Simulation summary

Crystal; Symmetry; System; Functional; Remark; Result
orthorhombic AsCdPSi; I212121, orthorhombic; V_Cd^0 center, under cadmium-rich conditions; r²SCAN; -; unrelaxed formation energy 3.19 eV
orthorhombic hafnium oxide; Pca21, orthorhombic; Si_Hf center; DD-RSH-CAM; -; "transition level above valence band (0/-1) 5.53 eV; transition level below conduction band (0/-1) 1.65 eV; transition level above valence band (-1/-2) 5.64 eV; transition level below conduction band (-1/-2) 1.55 eV"
tetragonal iron monoaluminide; P4/mmm, tetragonal; V_Al^0 center, under aluminum-rich conditions; r²SCAN; -; defect formation energy 2.55 eV
Cs2Te3; Cmc21; F on Te's site, site 8b at 0.25 0.33 0.85; r2SCAN+rVV10 with HSE06 band edges; -; "transition level above valence band (+1/0) 0.55 eV; transition level below conduction band (+1/0) 0.62 eV; transition level above valence band (0/-1) 0.82 eV; transition level below conduction band (0/-1) 0.35 eV"
rutile magnesium fluoride; P42/mnm, tetragonal; Y_Mg center; HSE06; further charges may be stable; "transition level above valence band (+1/0) 8.82 eV; transition level below conduction band (+1/0) 0.66 eV"
tetragonal GaAlP2 (gallium aluminum phosphide); P-4m2, tetragonal; P_Al center; r2SCAN with HSE06 band edges; -; "zero phonon line (hole capture at charge +1) 1.16 eV; relaxation energy (hole capture at charge +1) 0.28 eV; mean phonon energy (hole capture at charge +1) 38 meV; lower bound on the Huang Rhys factor (hole capture at charge +1) 7.3; classical barrier to nonradiative capture (hole capture at charge +1) 0.70 eV; emission peak if radiative (hole capture at charge +1) 0.88 eV"
tetragonal BaGe2P2; P42mc, tetragonal; V_P center; HSE06; -; "transition level above valence band (+1/0) 0.62 eV; transition level below conduction band (+1/0) 0.64 eV; transition level above valence band (0/-1) 0.74 eV; transition level below conduction band (0/-1) 0.51 eV"
monoclinic B2S6Sr3; C2/c, monoclinic; H_i center; DD-RSH-CAM; -; "transition level above valence band (+1/-1) 2.04 eV; transition level below conduction band (+1/-1) 2.19 eV"
2H delafossite copper indium oxide; -; V_In center; r2SCAN with HSE06 band edges; further charges may be stable; "zero phonon line (electron capture at charge -2) 0.17 eV; relaxation energy (electron capture at charge -2) 0.48 eV; mean phonon energy (electron capture at charge -2) 54 meV; classical barrier to nonradiative capture (electron capture at charge -2) 0.05 eV"
germanium-I; -; Si_Ge center, optimal growth conditions for forming the defect; r2SCAN with HSE06 band edges; -; formation energy with Fermi level at valence band top (charge 0) 0.06 eV
orthorhombic Mg3VO4 (magnesium vanadium oxide); Cmmm, orthorhombic; (201)-oriented surface, top layer Mg3VO4, then Mg3VO4; r2SCAN+U; -; "empty surface states below conduction bottom 1.31 eV; tensile surface stress averaged over directions 3.1 N/m"
NiTeF2; P2/c; (30-1) surface, ending in F over NiTe; r2SCAN+rVV10; -; tensile surface stress averaged over directions 0.2 N/m
diamond cubic silicon; -; Ge_Si-Si_i; r²SCAN; -; "transition level above valence band (+2/0) 0.44 eV; transition level above valence band (0/-1) 0.81 eV"
triclinic CaGeO5Zr; P-1, triclinic; Al_Ge center; r2SCAN with HSE06 band edges; -; "transition level above valence band (0/-1) 1.33 eV; transition level below conduction band (0/-1) 4.34 eV"
triclinic Cs2H2O14P4Si; P-1, triclinic; (001)-oriented surface, top layer O, then Cs; r²SCAN; -; surface energy 0.21 J/m2
FeAl2; Fddd; (010) surface, ending in Al over Fe, from the bulk band edges; r²SCAN; -; electron affinity 4.50 eV